Simulation summary

[collision-limit rate theory on PW6B95-D3(BJ)//ωB97X-D3(BJ)] gas-phase reaction ZrH2F2 + H2 → ZrH3F + HF (remark: the same calculation in ωB97M-V missed its lab check on rates; no saddle was found, and the real rate may be far lower): decadic logarithm of an upper limit on the reaction rate constant in cm³ per molecule per second at 100 °C in the high-pressure limit = -40.8, decadic logarithm of an upper limit on the reaction rate constant in cm³ per molecule per second at 200 °C in the high-pressure limit = -33.9, decadic logarithm of an upper limit on the reaction rate constant in cm³ per molecule per second at 300 °C in the high-pressure limit = -29.5, decadic logarithm of an upper limit on the reaction rate constant in cm³ per molecule per second at 400 °C in the high-pressure limit = -26.3
[LDA on r²SCAN+rVV10 geometries] a shorted capacitor of polar (Pca21) HfO2 (111) between Ru(0001) electrodes, 6 cation planes thick, hcp Ru strained to fit the film, abrupt single-domain model, polarization counted from cubic fluorite, with 1/2 O removed and 1/2 N added for each outermost cation at its top interface, polarized toward the top interface (remark: not checked against measurements): change in the top electron barrier on going from the stoichiometric to the off-stoichiometric interface = -0.35 eV
[HSE06 ΔSCF on r²SCAN+rVV10 geometries] H-covered Si(100)-p(2×1) with all dimers doubly occupied (one H per dimer Si), surface Si atom (bonded to 4 Si, and to Cu of the adsorbate; 1.1 Å below the adsorbate-free surface's top heavy atom) beside the adsorbed product of the step Si-H* + Cu(acac)2 → Si-Cu(acac)* + Hacac, adsorbate coverage of 0.85 per nm² (remark: its lab check passed, but had no case like this; the product may have lower forms): binding energy E_b of the silicon 2p3/2 level with respect to the vacuum level of the surface without adsorbates (calibrated to one measured line) = 104.15 eV, Si 2p3/2 chemical shift referenced to the substrate's own Si 2p3/2 line = 0.24 eV
[RPBE//rev-vdW-DF2] HfSi(210) surface reaction SiCl2F* → SiCl2* + F* (Si-terminated slab, cell edges b < c < a) (remark: not checked against measurements): reaction energy for separately adsorbed reactants and products = 0.01 eV
[rev-vdW-DF2] solid C3H6NSb (SMILES [CH3][Sb]([CH3])[C]#N), molecular crystal, space group C2/c, 4 formula units per primitive cell (remark: this method missed its lab check on differences between like compounds; probably too high, as the crystal has no thermal expansion or disorder): entropy of sublimation at 298 K and 1 bar = 186 J/(mol K)
[rev-vdW-DF2] boron interstitial in the subsurface region of Rh(110), 1.6 B nm⁻², minimum-energy site for 2.15 Å ≤ depth ≤ 4.3 Å: largest shift in a host atom's position = 0.18 Å, lattice distortion energy of the host = 0.87 eV
[DD-r²SCAN] wurtzite GaN [P6_3mc, #186], vacancy–indium complex (V_N–In_Ga), lowest-energy configuration for each charge state (remark: not checked against measurements): lowest principal value of the defect elastic dipole, q = +1, Fermi energy at the valence-band maximum (expansion positive) = 3.3 eV, middle of the three eigenvalues of the elastic dipole P, charge state q = +1, Fermi level pinned at the VBM, P > 0 for expansion = 6.7 eV, largest principal elastic dipole component, q = +1, Fermi level referenced to and set at the VBM (positive sign for lattice dilation) = 7.9 eV
[r²SCAN ΔSCF] amorphous indium-gallium oxide (2:1 In:Ga), nearest metal to an H on metal at an O vacancy holding two H (charge 0) (remark: not checked against measurements; a learned potential made the glass; some sites aren't minima in HSE06; some sites include a lasting rearrangement of the glass): mean Ga 2p core-level binding-energy shift over 9 Ga sites (relative to the Ga mean in the defect-free film) = -0.07 eV, Ga 2p BE shift vs. the defect-free film's Ga mean (lowest of 9 Ga sites) = -0.38 eV, highest Ga 2p core-level shift among 9 Ga sites, relative to the mean Ga 2p binding energy of the defect-free film = 0.39 eV, 1σ spread of the Ga 2p core-level binding-energy shift over 9 sites where that atom is Ga = 0.25 eV, average Ga 2p binding energy of the 5 sites bonded to 3 O and 1 H minus the average for Ga in the defect-free film = 0.01 eV, average Ga 2p binding energy of the 4 sites bonded to 4 O and 1 H minus the average for Ga in the defect-free film = -0.16 eV
[r²SCAN] amorphous gallium-zinc oxide (2:1 Ga:Zn), O atom (bonded to 2 Ga and 1 Zn; to 2 Ga without the defect; 3.55 Å from the defect) at an O vacancy holding one H (charge +1; as H on metal; the missing O was bonded to 2 Ga and 1 Zn; nearest metals Ga at 1.7 Å, Zn at 3.0 Å, Ga at 3.0 Å, Ga at 3.2 Å and Ga at 3.5 Å) (remark: not checked against measurements; a learned potential made the glass; includes a lasting rearrangement of the glass; without the cell's charged background, about 0.2 eV higher per unit of positive charge; with the core hole its sign may differ): initial-state oxygen 1s core-electron binding energy minus its mean value in the film without defects = 0.24 eV, initial-state O 1s core-level binding energy shift relative to the same atom in the defect-free structure = 0.55 eV
[rev-vdW-DF2] AlN(10-10) passivated with one NH2 group on every outermost Al and one H atom on every outermost N, band of the N-C stretch of CH3 bonded to N (mixed with the C-C stretch of CH3 bonded to C; the 3rd highest in wavenumber of 3 such; 2 modes per cell) at the reacting site after the step N-H* + Hf(NEtMe)4 → N-Hf(NEtMe)3* + HNEtMe, simulation cell of 0.9 nm² (remark: the product may have lower forms): intensity-weighted harmonic frequency ΣI_iω_i/ΣI_i = 972 cm^-1
[optB86b-vdW] monolayer SnSe2 on a polar monolayer of α-In2Se3-type In2S3, 1×1 on 1×1 cells, the polar layer strained to fit, the polar layer's dipole away from SnSe2, which lies on its sixfold side (remark: not checked against measurements; sensitive to the choice of valence shells): layer-layer binding energy = 20.55 meV/Å^2, distance from the top atomic plane of the lower layer to the bottom atomic plane of the upper layer = 2.910 Å
[TASK] Hf on Si's site near the interface of SiO2 on Si(001) (model 3), 1.7 Å from interface 2 in a-SiO2, coordinated by 4 O (remark: one site in one model; shallow levels aren't counted): charge state of lowest formation energy over the whole Si band gap = 0.00 e
[r²SCAN+rVV10] glassy SnO2, reaction Sn-O + HBr → Sn-Br + H-O of one molecule with one Sn-O bond, prior to adsorption, one representative bond of length 2.06 Å between the Sn to be attacked (bound to 5 O) and the leaving O (bound to 3 Sn, at 119° and 131° to the bond) (remark: a learned potential made the glass): Bader effective charge of the Sn being attacked = 2.54 e, leaving O Bader charge = -1.30 e
[r²SCAN-D4/SMD//B3LYP-D4] the aqueous cleavage of the Si-O bond of SiF3-OSiH3 (a cluster model of SiO2) by HF2⁻, 4 further explicit waters, etchant at 1 mol/L, associative path (remark: this method missed its lab check): G_rel of the reactant complex (RC) at 25 °C, with the infinitely separated reactants set to zero = 16.2 kJ mol⁻¹, Gibbs free energy of the first transition state (Si-F bond formation and H transfer) relative to the separated reactants at 25 °C = 23.7 kJ mol⁻¹, Gibbs free energy of the first intermediate (adduct) relative to the separated reactants at 25 °C = -25.3 kJ mol⁻¹, ΔG(TS2) vs. separated reactants (Si–F formation, 3 H transfers, 25 °C) = -4.6 kJ mol⁻¹, ΔG(IM2) relative to isolated reactants (adduct, T = 25 °C) = -50.5 kJ mol⁻¹, Gibbs energy ΔG of the Si–O bond-breaking transition state TS3 at 25 °C referenced to infinitely separated reactants = -23.4 kJ mol⁻¹
[rev-vdW-DF2] the reaction AlH(CH3)2* → AlH(CH3)* + CH3* on Al/Ir-terminated IrAl(110) precovered with 7.8 CH3 per nm², 1.02 nm² cell (remark: the saddle has no imaginary mode on a rigid slab; the surface itself rearranges; the layer rearranges into a higher form than its reference, and a lower one may exist): length of the breaking Al-C bond in the transition state = 2.81 Å, Bader charge on the adsorbate in the transition state (net) = 0.48 e, ZPE correction to E_a,fwd = 0.05 eV
[DD-r²SCAN] sapphire (Al2O3), scandium at the aluminum position, net spin moment: 0 μB for charge 0, 1 μB for charge -1 (remark: such values missed their lab check): E(q = 0, R_eq of q = -1) − E(q = 0, R_eq of q = 0) = 1.24 eV, Huang–Rhys S of the final charge state 0 after a vertical transition at the geometry of charge state -1 = 15, effective phonon frequency ħΩ for charge state 0 in the 0/-1 configuration coordinate diagram = 77 meV, E(q = -1, R_eq of q = 0) − E(q = -1, R_eq of q = -1) = 1.22 eV, Huang–Rhys S of the final charge state -1 after a vertical transition at the geometry of charge state 0 = 15, effective phonon frequency ħΩ for charge state -1 in the 0/-1 configuration coordinate diagram = 75 meV